r2SCAN predicts that Sc3Pt3Sn2 (space group P63/mcm) has a volume of 20.1 Å³/atom. r2SCAN predicts that NaCoS2 (space group I-42d) has a volume of 19.6 Å³/atom. r²SCAN+rVV10 predicts that KBiHf2O6 (space group R3) has a volume of 13.9 Å³/atom. PBE gives ScB (space group R-3m) a volume of 13.8 Å³/atom.